Simulation summary

crystal & space group & method & result \\
\hline
Mg$_4$RhPd intermetallic & P4/nbm & phonons alone in r²SCAN, at 300 K & electron MFP at 300 K (r²SCAN, incl. SOC correction if any) 22.3 nm; ρ$_{ph}$(300 K) from r2SCAN with any SOC correction 6.03 μΩ-cm \\
Y$_3$Bi$_2$Te (yttrium bismuth telluride) & Immm & the Boltzmann equation for a metal (on r²SCAN's electron-phonon coupling, with PBEsol's spin-orbit correction) & electron MFP at 300 K (r²SCAN, incl. SOC correction if any) 10.0 nm; phonon-limited electrical resistivity at 300 K 25.74 μΩ-cm; r2SCAN square-wire resistivity ρ (w = 8 nm, T = 300 K, any SOC correction included) 40.5 μΩ-cm; r2SCAN Drude scattering time τ of electrons at 300 K, including any SOC correction 14.0 fs; resistivity along the most resistive direction divided by that along the least resistive (r²SCAN, any spin-orbit correction included) 1.12; phonon-limited resistivity at 300 K along the most conductive direction (r2SCAN, with any spin-orbit correction) 24.61 μΩ-cm \\
TiTaC$_2$ (titanium tantalum carbide) & P4/mmm & the Boltzmann equation for a metal (on r²SCAN's electron-phonon coupling, with PBEsol's spin-orbit correction) & electron MFP at 300 K (r²SCAN, incl. SOC correction if any) 6.4 nm; phonon-limited electrical resistivity at 300 K 15.41 μΩ-cm; r2SCAN square-wire resistivity ρ (w = 8 nm, T = 300 K, any SOC correction included) 19.6 μΩ-cm; r2SCAN Drude scattering time τ of electrons at 300 K, including any SOC correction 7.9 fs; resistivity along the most resistive direction divided by that along the least resistive (r²SCAN, any spin-orbit correction included) 1.08; phonon-limited resistivity at 300 K along the most conductive direction (r2SCAN, with any spin-orbit correction) 14.61 μΩ-cm \\
YSc$_2$Al$_9$ intermetallic & Cmmm & phonons alone in r²SCAN, at 300 K & electron MFP at 300 K (r²SCAN, incl. SOC correction if any) 20.6 nm; phonon-limited electrical resistivity at 300 K 7.40 μΩ-cm \\